DFT results

With vdW-DF3-opt1, we obtain for cubic Ti<sub>6</sub>InGaN<sub>2</sub> (Fm-3m) a density of states within about 0.4 eV of the Fermi level of 1.092 states/eV per atom and a highest zone-centre vibration of the computed cell of 632.1 cm⁻¹.
With r²SCAN-L, we obtain for rhombohedral Hf<sub>2</sub>TaZr<sub>3</sub>N<sub>6</sub> (R32) a density of states within about 0.4 eV of the Fermi level of 0.308 states/eV per atom.